Crystal	Symmetry	Case	Theory	Remark	Formation enthalpy [eV]
LaRhZn₁₁	P1̄	neutral hydrogen interstitial, 26-atom cell, chemical potentials of the pure elements	PET-MAD-S 1.6 (machine-learned potential)	-	0.3
Zr₆CoSn₂	P6̄2m	neutral zirconium antisite on the tin site, 27-atom cell, chemical potentials of the pure elements	DFT-HSE06	doubtful: it includes the strain energy of another functional's geometry	2.1